First-principles data

crystal, case, functional, remark, zero-point correction to the activation energy of permeation (from triplet O2 gas) [eV]
excess oxygen atom in a-Ta4N5, averaged over structural models, r²SCAN, not checked against measurements; a lower path may have been missed; a learned potential made the glass, 0.03